an O vacancy with added H near the interface of Al2O3 on As-terminated In0.5Ga0.5As(001), 1.8 Å into the amorphous Al2O3 from interface 1, the upper As-terminated (001) face of In0.5Ga0.5As against Al2O3 by r2SCAN (remark: one site in one model; shallow levels aren't counted) -> defect charge q stable over the whole In₀.₅Ga₀.₅As bandgap 1 e